Simulation summary

Task: estimate the r2SCAN result for the (11-20) surface of CsTlTe (P3m1) (12.4 Å film).
Answer: electron affinity 2.55 eV

Q: What does PBEsol give for the Ti3Al7(110) surface (C2/m) (film 7.5 angstroms in thickness)?
A: The surface energy σ is 1.89 J m⁻².

Q: What does HSE06 give for SrMgPt2Zn (I-4m2)?
A: The density of states within about 0.4 eV of the Fermi energy is 0.285 states/eV per atom.

Q: What does r2SCAN give for the Fe3As(10-10) surface (P63/mmc) (film 4.3 angstroms in thickness)?
A: The surface energy σ is 1.06 J m⁻².

Task: estimate the r2SCAN result for the (101) surface of MnFe2Ni3 (P4/mmm) (7.2 Å film) (remark: doubtful).
Answer: work function Φ 4.28 eV

Task: estimate the PET-MAD-S 1.6 (machine-learned potential) result for Hf substituting for Ba in Ba2Nb5O9 (P4/mmm) (1 in 4).
Answer: energy of substitution 4.75 eV

Task: estimate the TM result for the TaH2(111) surface (Fm-3m) (film 5.2 angstroms in thickness).
Answer: work function Φ 4.28 eV

Task: estimate the HSE06 result for the Sc5SeS5(100) surface (C2/m) (film 16.4 angstroms in thickness).
Answer: work function Φ 3.28 eV

Q: What does HSE12s give for a (100) slab of AgIn (ca. 13 Å thick, in the ordered crystal's own setting, outermost In sites occupied by Bi)?
A: The calculated band gap E_g is 0.00 eV.

Q: What does r2SCAN give for P substituting for O in AgAlO2 (P63/mmc) (1 in 16)?
A: The energy of substitution is 6.60 eV.

Task: estimate the N12 result for Te substituting for Hg in Cu2HgSiSe4 (Pmn21) (1 in 4) (remark: doubtful).
Answer: total magnetic moment per cell 0.395 μ_B and largest local magnetic moment (spin contribution) 0.075 μ_B

Task: estimate the BLYP result for Ba2Ir3O9 (I23).
Answer: density of states within about 0.4 eV of the Fermi energy 0.548 states/eV per atom

Q: What does HSEsol give for a freestanding sheet of TiSnPtS6 (R3) (number of layers: 4) (remark: doubtful: the cells may differ in a second way, such as a distortion that only some of them made, so their differences needn't come from the stated change)?
A: The electron affinity is 5.43 eV.

Q: What does r2SCAN give for neutral V_Ba in BaMg3Ga2 (P-1) (36-atom simulation cell)?
A: The density of states within about 0.4 eV of the Fermi energy is 0.480 states/eV per atom.

Task: estimate the MS0 result for In2GaB7N10 (P1).
Answer: calculated band gap E_g 2.89 eV

Task: estimate the r2SCAN result for the Hf3Ti2In(010) surface (Cmmm) (film 19.8 angstroms in thickness).
Answer: nearest-neighbor distance averaged over all atoms 2.973 Å, separation of the film's two opposite outermost atomic planes 17.70 Å and closest atom–atom distance 2.918 Å

Task: estimate the PBEsol result for a neutral Cu vacancy in Hf2TiCu4Si4 (C2/m) (33-atom cell).
Answer: density of states within about 0.4 eV of the Fermi energy 0.433 states/eV per atom

Q: What does PET-OMat-S (machine-learned potential) give for the Tl2ZrBr6(001) surface (C2/m) (film 12.2 angstroms in thickness)?
A: The surface energy σ is 0.03 J m⁻².

Task: estimate the PBEsol result for the CrNi4(110) surface (I4/m) (film 7.8 angstroms in thickness).
Answer: surface energy σ 3.02 J m⁻²

Q: What does HSE06 give for Si_Mn (next to 6 Al and 6 Mn) in γ2-Mn5Al8 (R3m) (1/10 substitution)?
A: The density of states within about 0.4 eV of the Fermi energy is 0.360 states/eV per atom, the spin polarization around the Fermi energy is -19.10 %, the total magnetic moment per cell is 31.27 μ_B and the largest local magnetic moment (spin contribution) is 4.045 μ_B.

Q: What does PBEsol give for Cd_In (site 2 of 2) in ZrPt12In3 (P4/mmm) (1/6 substitution)?
A: The density of states within about 0.4 eV of the Fermi energy is 0.606 states/eV per atom.

Task: estimate the r2SCAN+D3(BJ)-ATM result for Au_Ga in delafossite CuGaO2 (R-3m) (Au doping level: 7.69%).
Answer: total magnetic moment per cell 2 μ_B and largest local magnetic moment (spin contribution) 0.800 μ_B

Task: estimate the HSE06 result for a neutral P vacancy (site 2 of 3) in Ga5AlP3Sb3 (Pmm2) (24-atom cell, from the pure elements) (remark: doubtful: it includes the strain energy of another functional's geometry).
Answer: E_form 3.40 eV

Q: What does r2SCAN give for the TiPdCuIn(110) surface (F-43m) (film 8.9 angstroms in thickness)?
A: The surface energy σ is 1.55 J m⁻².

Task: estimate the rVV10 result for Cl_S (site 4 of 7) in NbW3S7Se (Cm) (1/14 substitution).
Answer: energy of substitution -0.28 eV

Task: estimate the PBEsol result for a freestanding sheet of Sc2S2BrI (remark: doubtful).
Answer: electron affinity 4.42 eV

Task: estimate the HSE06 result for RbKOsO2F4 (Cm).
Answer: formation enthalpy -2.03 eV atom⁻¹

Q: What does MS-PBEl give for C substituting for N (site 1 of 6) in Ga2B5N6P (R3m) (16.7% C)?
A: The density of states within about 0.4 eV of the Fermi energy is 0.115 states/eV per atom.

Q: What does vdW-DF-cx give for the (110) surface of ZrPd2Ag (P4/mmm) (7.3 Å film) (remark: doubtful: it includes the strain energy of another functional's geometry)?
A: The surface energy σ is 1.71 J m⁻².

Q: What does LDA give for a freestanding sheet of WMo2Se4Te2 (Cm) (1-layer)?
A: The conduction-band effective mass is 0.55 m_0.

Task: estimate the PBEsol result for Fr2Na3LiP2 (Pm).
Answer: cell volume per atom 30.1 Å^3/atom

Task: estimate the PBEsol result for the IrCoCuAl(110) surface (F-43m) (film 4.1 angstroms in thickness).
Answer: surface energy σ 2.16 J m⁻²